Task: estimate the PBE0-1/3 result for orthorhombic RaLi₂GeTe₂Se₂ (Fmm2) (remark: doubtful: it includes the strain energy of another functional's geometry).
Answer: energy of mixing ΔE_mix (reference states: Li₂RaGeSe₄ and Li₂RaGeTe₄, both in space group I-42m) 14.90 meV per atom

Q: What does PBEsol give for Co substituting for Au in CaYAuSeTe2 (Cmcm) (1 in 6)?
A: The net spin magnetization integrated over the cell is 2 μ_B and the maximum atom-resolved spin moment is 1.533 μ_B.

Task: estimate the MACE-MPA-0 (machine-learned potential) result for monoclinic GaNiPt (C2/m).
Answer: shear modulus (VRH average) 53.93 GPa, Young's modulus E in the Hill approximation 147.0 GPa, Poisson's ratio (Voigt–Reuss–Hill average) 0.363, vL (polycrystal) 4.364 km s⁻¹, isotropic aggregate VS 2.025 km s⁻¹ and Debye temperature derived from elastic moduli 284.4 K

Task: estimate the rev-vdW-DF2 result for a (10-10)-oriented surface of hexagonal AgPdZr (P6₃/mmc) (12.3 Å thin film).
Answer: near-Fermi-level density of states (DOS, window half-width ≈ 0.2 eV) 0.782 states/eV per atom

Q: What does PBEsol give for Ga incorporated on the Si sublattice in γ-Y₂Si₂O₇ (sublattice concentration 1/8)?
A: The substitution energy E_sub is 5.88 eV.

Task: estimate the LDA result for rhombohedral InSbO₃ (R3m).
Answer: directionally averaged hole effective mass (harmonic mean) 1.884 m0

Task: estimate the HSE06 result for a slab cut parallel to the (100) plane of MgBa₂F₆ (roughly 8 angstroms thick, using the ordered phase's crystallographic axes, outermost fluorine atoms replaced by hydrogen).
Answer: ionisation energy 5.44 eV

Q: What does PBEsol give for a (001)-oriented surface of orthorhombic ordered Hf₀.₂Zr₀.₄Ti₀.₄N (Immm) (15.6 Å thin film)?
A: The surface energy is 2.89 J/m².

Task: estimate the PET-OMat-S (machine-learned potential) result for a (11-20)-oriented surface of trigonal Ca₃STe₂ (P-3m1) (6.4 Å thin film).
Answer: surface energy 0.67 J/m²

Q: What does rev-vdW-DF2 give for Ti incorporated on the vanadium sublattice in orthorhombic CrVB₂ (Amm2) (sublattice concentration 1/7)?
A: The near-Fermi-level density of states (DOS, window half-width ≈ 0.4 eV) is 0.521 states/eV per atom.

Task: estimate the HSE06 result for tetragonal AuPd₁₉Mg₈P₈ (I4/mmm).
Answer: near-Fermi-level density of states (DOS, window half-width ≈ 0.4 eV) 0.166 states/eV per atom

Task: estimate the HSE06 result for tetragonal Al₃GaSc₂N₆ (P4mm).
Answer: calculated largest eigenvalue gap in the neighborhood of the Fermi level 1.871 eV and calculated HOMO-LUMO gap 1.871 eV

Q: What does r2SCAN give for a neutral C monovacancy in trigonal Ta₂CN (P-3m1) (32-atom supercell)?
A: The near-Fermi-level density of states (DOS, window half-width ≈ 0.4 eV) is 0.398 states/eV per atom.

Task: estimate the r2SCAN result for a neutral In vacancy (site 1 of 4) in In4NP2As (Pm) (32-atom cell) (remark: doubtful: the result may have an error that comes from the set-up or the analysis).
Answer: mean outward relaxation of the nearest neighbours around the defect 0.403 Å

Task: estimate the r2SCAN result for a neutral Mg monovacancy (site 3 of 3) in tetragonal Au₄Mg₅Ge (P4/mmm) (supercell size: 40 atoms, reference: pure elements).
Answer: energy of formation 1.24 eV

Task: estimate the r2SCAN+rVV10 result for a (110)-oriented surface of tetragonal Nb₂Ti₂CN₃ (P4mm) (6.5 Å thin film).
Answer: surface energy 1.72 J/m²

Task: estimate the r2SCAN result for a (010)-oriented surface of orthorhombic IrB (Pnma) (3.8 Å thin film).
Answer: near-Fermi-level density of states (DOS, window half-width ≈ 0.4 eV) 0.341 states/eV per atom

Task: estimate the vdW-DF-cx result for a (110)-oriented surface of tetragonal Mg₄Ca₃ (I4/mmm) (7.9 Å thin film) (remark: doubtful).
Answer: near-Fermi-level density of states (DOS, window half-width ≈ 0.2 eV) 0.844 states/eV per atom

Task: estimate the PBEsol result for the (100) surface of Pt3Ni (I4/mmm) (5.7 Å film).
Answer: net magnetization 0.37 μB per atom

Task: estimate the LDA result for the (001) surface of MnCo4Ge6 (I-42m) (12.8 Å film).
Answer: near-Fermi-level density of states (DOS, window half-width ≈ 0.2 eV) 0.518 states/eV per atom, spin polarization near EF -8.52 % and maximum atom-resolved spin moment 3.843 μ_B

Task: estimate the HSE06 result for Ga incorporated on the Hg sublattice in rhombohedral ordered Hg₀.₂Zn₀.₈S₀.₈Se₀.₂ (R3m) (sublattice concentration 1/4).
Answer: calculated HOMO-LUMO gap 0.000 eV

Q: What does PBEsol give for a neutral Pt monovacancy in monoclinic SnPtSc₂ (P2₁/m) (32-atom supercell)?
A: The near-Fermi-level density of states (DOS, window half-width ≈ 0.4 eV) is 0.587 states/eV per atom.

Q: What does HSE06 give for a neutral Ru antisite on the Al site (next to 4 Al and 4 Ru) in cubic Al₂RuTi (F-43m) (supercell size: 32 atoms, reference: pure elements) (remark: doubtful: it includes the strain energy of another functional's geometry)?
A: The energy of formation is 2.11 eV.

Task: estimate the r2SCAN result for a neutral As antisite on the Al site (site 2 of 6) in monoclinic Al₆GaAs₆Sb (Cm) (42-atom supercell).
Answer: mean outward relaxation of the nearest neighbours around the defect 0.133 Å and max. displacement of host atoms 0.195 Å

Q: What does PBEsol give for a neutral V-on-Fe antisite in VFe2Pt9 (P4/mmm) (48-atom cell)?
A: The near-Fermi-level density of states (DOS, window half-width ≈ 0.4 eV) is 1.124 states/eV per atom, the spin polarization near EF is -18.74 %, the net spin magnetization integrated over the cell is 34.74 μ_B and the maximum atom-resolved spin moment is 3.342 μ_B.

Q: What does r2SCAN give for the (010) surface of MgCdZn3Te5 (Cm) (4.4 Å film)?
A: The electron affinity (EA) is 2.90 eV.

Q: What does PBEsol give for Au5Ag6Ga (Immm)?
A: The frequency of the lowest Γ-point optical mode (negative values denote imaginary frequencies) is 48.92 cm⁻¹.

Task: estimate the LDA result for a 2D slab of monoclinic Sc₂MgBr₆ (C2/m) (3 monolayers).
Answer: WF 4.01 eV

Q: What does HISS give for a slab cut parallel to the (110) plane of FeLiCs₂Cl₆ (approximately 14 Å thick) (remark: not the ground state)?
A: The ionisation energy is 8.25 eV.

Task: estimate the r2SCAN+rVV10 result for Rb2OsF6 (P-3m1).
Answer: maximum atom-resolved spin moment 1.192 μ_B

Task: estimate the PBEsol result for a (11-20)-oriented surface of trigonal FeRbO₆I (P312) (7.5 Å thin film).
Answer: maximum atom-resolved spin moment 3.813 μ_B

Q: What does PET-OMat-S (machine-learned potential) give for monoclinic CrV₅C₄ (Cm)?
A: The isotropic aggregate VS is 4.742 km s⁻¹ and the Debye temperature derived from elastic moduli is 737.2 K.